Q: What does RPBE on rescaled rev-vdW-DF2 geometries give for a layer of atomic N on the Ir(111) surface (5.2 N atoms/nm²) (remark: the same calculation in rev-vdW-DF2 missed its lab check on pure metals; metastable, as a structure with two adatoms bonded lies lower)?
A: The mean adsorption energy per N atom (N taken from gaseous NH3 minus 3/2 H2, negative if exothermic) is 1.08 eV.

Task: estimate the harmonic transition-state theory on rev-vdW-DF2 result for the reaction Ru(C6H6)(chd)* + O* → Ru(C6H6)* + cyclo[CH(O)CH2CH2CHCHCH]* on Ru(0001) precovered with 5.0 O per nm² (1.59 nm² cell, chd: 1,3-cyclohexadiene) (remark: this method missed its lab check on clean surfaces' barriers; only an estimate, as no saddle converged; may be too fast, as any rise to the separated fragments isn't counted).
Answer: 200 °C forward rate constant per site at unit coverages, log10(k/s⁻¹) -35.5, 300 °C forward rate constant per site at unit coverages, log10(k/s⁻¹) -26.9 and 400 °C forward rate constant per site at unit coverages, log10(k/s⁻¹) -20.9

Q: What does r2SCAN give for oxygen vacancy (V_O) close to the interface between amorphous HfO₂ and amorphous InGaZnO₄ (0.7 Å into the amorphous HfO2 from interface 2, total charge +2, reaction: H in the O vacancy + H on a nearby anion → the vacancy + H2) (remark: one path at one site in one model; the reactants have a lower arrangement; only H's modes are counted; not checked against measurements)?
A: The forward-barrier shift from zero-point motion with hydrogen is -0.098 eV, the zero-point energy contribution to the forward reaction barrier for deuterium is -0.069 eV, the ZPE correction to the reverse activation energy (H) is -0.055 eV, the ZPE correction to the reverse activation energy (D) is -0.039 eV, the ZPE correction to the reaction energy (H) is -0.043 eV and the ZPE correction to the reaction energy (D) is -0.030 eV.

Q: What does unimolecular rate theory on ωB97M-V//PBE0-D3(BJ) give for gaseous WOF2 (10 Pa in a N₂ background of 100 Pa) (remark: this method missed its lab check on main-group rates; the fastest channel needs a change of spin, so may be far slower)?
A: The upper bound on the total one-step unimolecular decomposition rate constant, as log10(k/s⁻¹), at 100 °C is -67.4, the upper bound on the total one-step unimolecular decomposition rate constant, as log10(k/s⁻¹), at 200 °C is -50.4, the upper bound on the total one-step unimolecular decomposition rate constant, as log10(k/s⁻¹), at 300 °C is -39.3 and the upper bound on the total one-step unimolecular decomposition rate constant, as log10(k/s⁻¹), at 400 °C is -31.6.

Task: estimate the r2SCAN+rVV10//rev-vdW-DF2 result for the reaction AlH3(N(CH3)3)* → AlH2(N(CH3)3)* + H* on Al-terminated θ-CuAl2(001) precovered with 1.1 dmap per nm² (1.83 nm² cell, dmap: 1-dimethylamino-2-propoxide) (remark: the same calculation in rev-vdW-DF2 missed its lab check on clean surfaces' barriers; the surface itself rearranges; the clean surface's cell may differ in width).
Answer: ΔETS relative to the clean surface (gas-phase reference for both) 0.34 eV

Task: estimate the PBE0-D3(BJ)//ωB97X-D3(BJ) result for the gas-phase dissociative ionization e⁻ + FeI(CO)3 → Fe(CO)3 + I⁺ + 2 e⁻ (remark: not checked against measurements; includes a large, rough spin-orbit shift; a ground state's spin is unsure).
Answer: thermodynamic threshold (T = 0 K) 12.86 eV

Q: What does transition-state theory on rev-vdW-DF2//r2SCAN+rVV10 give for the reaction benzaldehyde → C7H5O* + H* (by C-H scission, with the H going to the surface's N) on bare TiN(100) (1.16 nm² cell, gas at 10 Pa) (remark: this method missed its lab check on sticking probabilities; the product can fall back, so it assumes a further step that takes 1 s; with estimated vibrations)?
A: The log10 of net reaction events per site per second at 150 °C, disregarding competing reactions is -22.2, the log10 of net reaction events per site per second at 250 °C, disregarding competing reactions is -17.9, the log10 of net reaction events per site per second at 350 °C, disregarding competing reactions is -15.3 and the log10 of net reaction events per site per second at 450 °C, disregarding competing reactions is -15.0.

Task: estimate the PBEsol result for the band of the Hf-O stretch of OH bonded to Hf (mixed with the torsion of OH bonded to Hf; one mode per cell) at the reacting site before the step OH* + EtSH → SEt* + H2O on HfO₂(1̄11) (monoclinic, hydroxylated, terminal OH 2.3/nm², bridging OH 2.3/nm²) (computational cell 1.3 nm² in area) (remark: not checked against measurements; rough, from few k-points).
Answer: IR intensity per cell summed over both in-plane directions 26 km/mol

Task: estimate the CCSD(T)//ωB97X-D3(BJ) result for the gas-phase ion-pair formation e⁻ + SiHBr2I → SiBr2I⁺ + H⁻ + e⁻ (remark: not checked against measurements).
Answer: thermodynamic threshold (T = 0 K) 10.40 eV

Q: What does PBEsol give for interstitial F in a stack of amorphous Al2O3 between Ru(0001) electrodes (2.2 Å from the electrode's outer plane at interface 1, 10.5×10¹³ per cm²) (remark: one site in one model)?
A: The number of electrons donated to the metal gate by the defect, Bader partitioning is -0.58 and the Bader partial charge of F is -0.84 e.

Task: estimate the r2SCAN+rVV10 on rescaled PBEsol geometries result for a (411) slab of molybdenum (Im3̄m) (miscut from (211), without reconstruction) (remark: not checked against measurements).
Answer: surface energy per unit area 3.69 J/m^2
Measurements on Mo (Im-3m) find a mean surface energy of 1.96 J/m² (solid at melting point).

Task: estimate the ωB97X-D3(BJ) result for gaseous ClCN (name: cyanogen chloride).
Answer: zero-point energy 0.246 eV

Task: estimate the r2SCAN result for an O atom (bonded to 4 In; 3.32 Å from the defect) at interstitial H (charge +1; as a hydroxyl; nearest metals Zn at 2.4 Å, In at 2.5 Å, Zn at 2.6 Å, In at 2.7 Å and Zn at 2.7 Å) in a-In-Zn-O (cation ratio In:Zn = 1:1) (remark: such values missed their lab check; a learned potential made the glass; includes a lasting rearrangement of the glass).
Answer: ¹⁷O QCC (C_Q) -1.62 MHz and quadrupolar asymmetry parameter ηQ 0.69

Q: What does r2SCAN+rVV10 give for the reaction HCl(g) → HCl(surface, split or whole) on silicon (110) surface, fully hydrogen-terminated with one H per top Si atom, after adsorbing 0.8 HCl per nm² (periodic surface cell, 1.25 nm² in area) (remark: this method missed its lab check on metals; a rebuilt layer, which a real surface needn't reach)?
A: The mean energy of reaction for building up this coverage from zero is -0.46 eV.

Task: estimate the r2SCAN result for an O atom (bonded to 3 In; 3.83 Å from the defect) at interstitial H (charge -1; as a hydroxyl; nearest metals In at 2.6 Å, In at 2.7 Å, In at 2.8 Å, In at 2.9 Å and In at 2.9 Å) in In₂O₃ with an amorphous structure (remark: not checked against measurements; a learned potential made the glass; it may ionize in a larger cell; metals trap two of the electrons, and in HSE06 such forms are almost never as stable as charge +1; includes a lasting rearrangement of the glass; without the cell's charged background, about 0.2 eV higher per unit of positive charge; with the core hole its sign may differ).
Answer: O 1s binding energy shift in the initial-state approximation, relative to the O mean in the pristine film -0.35 eV and initial-state contribution to the O 1s binding energy shift, referenced to the same atom with no defect present -0.06 eV

Task: estimate the B3LYP-D4/C-PCM result for the second transition state in the aqueous cleavage of the Si-O bond of SiF2-O in the ring SiF2O(SiH2O)2 (a cluster model of strained SiO2) by HF (3 further explicit waters, etchant at 1 mol/L, associative path; at this point: Si-O breaks and H transfer).
Answer: Si-O bond distance (bond to the leaving group) 2.190 Å and imaginary frequency magnitude 163 cm-1

Task: estimate the PBE0-D3(BJ) result for the gas-phase reaction ZrCp(NMe2)3 + H2O → ZrCp(NMe2)2(OH) + HNMe2.
Answer: absolute wavenumber of the transition state's imaginary normal mode 71 cm-1, d(O-H) of the breaking bond in the transition state 1.055 Å, d(Zr-N) of the breaking bond in the transition state 2.211 Å, length of the incipient N-H bond at the first-order saddle point 1.518 Å and length of the incipient Zr-O bond at the first-order saddle point 2.454 Å

Q: What does LAK on r2SCAN geometries give for an In atom (bonded to 6 O; 3.65 Å from the defect) at interstitial H (charge -1; as H on metal; nearest metals In at 1.9 Å, In at 1.9 Å, In at 3.1 Å, Zn at 3.1 Å and Zn at 3.2 Å) in a-In-Zn-O (cation ratio In:Zn = 1:2) (remark: such values missed their lab check, which had only other elements; a learned potential made the glass; usually not the lowest form at this charge; the sign means little, as η is near 1)?
A: The C_Q(¹¹⁵In) is 104 MHz.

Task: estimate the B2GP-PLYP-D3(BJ)//ωB97X-D3(BJ) result for the gas-phase dissociative electron attachment e⁻ + HfH2F2 → HfHF2⁻ + H (remark: not checked against measurements).
Answer: thermodynamic threshold (T = 0 K) 2.48 eV

Task: estimate the ωB97M-V//PBE0-D3(BJ) result for the gas-phase reaction GeH3(OEt) → GeH2 + EtOH (remark: not checked against measurements).
Answer: enthalpy of activation at 298 K (one step) 233.5 kJ/mol, Gibbs free energy of activation at 298 K and 1 bar (one step) 232 kJ/mol, Gibbs free energy of activation at 500 K and 1 bar (one step) 231 kJ/mol and Gibbs free energy of activation at 700 K and 1 bar (one step) 230 kJ/mol

Task: estimate the r2SCAN result for titanium at the coincidence-lattice interface of iridium (111) with the oxygen-terminated (0001) face of α-quartz SiO₂ (substituting for Ir 0.6 Å from the interface plane, towards the SiO2, one solute atom per 0.83 nm², matched at 13:4 surface cells, rotated by 13.9°, SiO2 strained by -0.4% and -0.4%) (remark: not checked against measurements; an idealized interface, with no sites tried inside the SiO2; the partner has distorted; the solute relaxes over 1 Å off that site).
Answer: solute binding energy relative to a substitutional site in bulk Ir, negative if bound -1.75 eV

Task: estimate the transition-state theory with Eckart tunneling on r2SCAN-D4//ωB97X-D3(BJ) result for the gas-phase oxidative addition Rh(hfac)(CO)2 + SiH4 → RhH(SiH3)(hfac)(CO)2 (hfac: hexafluoroacetylacetonate) (remark: the same calculation in ωB97M-V missed its lab check on rates; may be far slower at low pressure).
Answer: log10 of the high-pressure-limit rate constant (cm³ molecule⁻¹ s⁻¹) at 100 °C -19.1, log10 of the high-pressure-limit rate constant (cm³ molecule⁻¹ s⁻¹) at 200 °C -17.8, log10 of the high-pressure-limit rate constant (cm³ molecule⁻¹ s⁻¹) at 300 °C -16.9 and log10 of the high-pressure-limit rate constant (cm³ molecule⁻¹ s⁻¹) at 400 °C -16.3

Q: What does rev-vdW-DF2 give for MoNBr(ad) → MoN(ad) + Br(ad) on β-Mo₂N(001) (Mo/N-terminated) (remark: the saddle has no imaginary mode on a rigid slab)?
A: The Mo–Br distance in the transition state, breaking bond is 4.08 Å, the net charge on the adsorbate at the saddle point (Bader partitioning) is -1.04 e and the ZPE difference between transition state and initial state is -0.02 eV.

Q: What does ωB97M-V//r2SCAN+rVV10 give for an inhibitor layer of (dimethylamino)trimethylsilane (bound by SiMe3(NMe2) + H* → SiC3H9* + C2H7N) on H-terminated Si₀.₅Ge₀.₅(100)-(2×1) (one H per dimer atom) (1.22 nm² of surface per supercell) (remark: r2SCAN+rVV10 missed its lab check on layers' densities and losses; this layer may not form)?
A: The reaction energy per added molecule from 0 to 0.8 per nm² is -0.09 eV, the reaction energy per added molecule from 0.8 to 1.6 per nm² is -0.15 eV, the reaction energy per added molecule from 1.6 to 2.4 per nm² is 0.22 eV and the reaction energy per added molecule from 2.4 to 3.3 per nm² is 0.39 eV.

Q: What does PBEsol give for Y substituting for Al in a stack of amorphous Al₂O₃ sandwiched between TiN(001) electrodes, with 5.2 nm⁻² of excess O (3.6 Å from the electrode's outer plane at interface 1, in the amorphous Al2O3, at a site bonded to 1 N + 5 O, 8.6×10¹³ per cm²) (remark: one site in one model; the defect moves or rebonds away from this site; includes a wider rearrangement of the stack; not checked against measurements)?
A: The formation energy at the electrode's Fermi level (against hcp Y and fcc Al) is -2.04 eV.

Task: estimate the HSE06 on r2SCAN+rVV10 geometries result for a free-standing (100) slab of polar orthorhombic (Pca21) Hf₀.₅Zr₀.₅O₂ with 6 cation layers (polar axis c, Hf and Zr in alternate planes, with 1 × (3 O replaced by 2 N) on each face per 26 Å² cell) (remark: not checked against measurements; the k-mesh can miss a band edge).
Answer: EA (bulk band edge, positive polar face) 3.03 eV and χ (bulk CBM, P⁻ surface) 3.30 eV

Q: What does PBEsol (partly with r2SCAN force constants) + T-matrix and Boltzmann transport give for the Hᵢ defect in magnesium monoxide (N_defect = 1e20 cm^-3, charge state -1, free-carrier scattering omitted) (remark: the same calculation in r2SCAN missed its lab check on dopants that give free carriers; the defect's scattering is probably a little low)?
A: The LTC at 300 K with the defect modelled as massless and altering only the interatomic force constants is 40.9 W m-1 K-1.

Q: What does transition-state theory on r2SCAN+rVV10 give for the reaction N2(g) → N2* (addition to dangling bonds; one N atom bonds to each site) at two neighbouring atoms of a step's edge (bare C and bare C) on otherwise hydrogen-covered (0001) face of 4H-SiC with bilayer steps (slab model with a 2.62 nm² lateral cell) (remark: this method missed its lab check on barriers; a spin crossing wasn't calculated; its electronic state is in doubt)?
A: The lg(r/s⁻¹) per free surface site, gas → TS, 1 Torr, 1100 °C is -0.2, the lg(r/s⁻¹) per free surface site, gas → TS, 1 Torr, 1350 °C is 0.5 and the lg(r/s⁻¹) per free surface site, gas → TS, 1 Torr, 1600 °C is 0.9.

Task: estimate the transition-state theory on ωB97M-V//r2SCAN+rVV10 result for the reaction O-Hf(MeCp)2(OMe)* + H2O → O-Hf(MeCp)(OH)(OMe)* + MeCpH (co-reactant's ligand exchange; following O-H* + Hf(MeCp)2Me(OMe) → O-Hf(MeCp)2(OMe)* + CH4; the grafted Hf is bonded to one O of the surface) on silanol-terminated SiO₂(101) in the α-cristobalite structure, αOH = 4.9 OH/nm² (single silanols only) (slab model with a 1.63 nm² lateral cell) (remark: r2SCAN+rVV10 missed its lab check on barriers; a higher saddle may lie on the way).
Answer: lg(r/s⁻¹) per free surface site, gas → TS, 1 Torr, 100 °C -6.3, lg(r/s⁻¹) per free surface site, gas → TS, 1 Torr, 200 °C -4.5, lg(r/s⁻¹) per free surface site, gas → TS, 1 Torr, 300 °C -3.3, lg(r/s⁻¹) per free surface site, gas → TS, 1 Torr, 400 °C -2.4, lg(k/s⁻¹), adsorbed state → TS, at 100 °C -3.6 and lg(k/s⁻¹), adsorbed state → TS, at 200 °C -0.1

Task: estimate the scalar-relativistic ωB97M-V result for the F–Au pair (neutral atoms, isolated) (head-on approach along the lowest potential curve found, at the stated c.m. energy) (remark: not checked against measurements).
Answer: apsis of the collision at 1000 eV 0.511 Å and apsis of the collision at 3000 eV 0.3476 Å

Task: estimate the ωB97M-V/SMD//B3LYP-D4 result for the aqueous cleavage of the Ge-N bond of Ge(OH)3-NHGeH3 (a cluster model of germanium oxynitride) by H3PO4 (3 further explicit waters, etchant at 1 mol/L, associative path) (remark: this method missed its lab check).
Answer: in vacuo electronic energy contribution to the free energy of activation at 25 °C 7.4 kJ/mol, ΔΔG‡_solv (continuum model, 25 °C) 47.6 kJ/mol, zero-point energy contribution to the Gibbs free energy of activation at 25 °C -8.4 kJ/mol, thermal correction to ΔH‡ at 25 °C (ZPE not included) 0.6 kJ/mol and −TΔ‡S (25 °C) -2.6 kJ/mol

Task: estimate the r2SCAN-D4//ωB97X-D3(BJ) result for the gas-phase ion-pair formation e⁻ + PhPO3H2 → C6H6O3P⁺ (SMILES [O]P(=O)(O)c1ccccc1) + H⁻ + e⁻ (parent molecule: phenylphosphonic acid) (remark: not checked against measurements; a ground state's spin is unsure).
Answer: thermodynamic threshold (T = 0 K) 13.47 eV